GaRbTe2 (I4/mcm, no. 140) | PET-OMAD-S (machine-learned potential) | bulk elastic modulus 20 GPa
AlCuRhPt (P4_2/mmc, no. 131) | PBEsol | density 12.25 g cm⁻³ | mean nearest-neighbor separation 2.577 angstrom | lattice constant a 4.202 angstrom | lattice constant c 5.967 angstrom | mean bond length between the Rh site and its 12 nearest neighbours 2.708 angstrom
AgLi3Sr2Ba2As4 (Imm2, no. 44) | PBEsol | average distance between Sr and its 12 nearest neighbours 3.341 angstrom
InCu2TlCl6 (R-3, no. 148) | r²SCAN | enthalpy of formation -1.01 eV per atom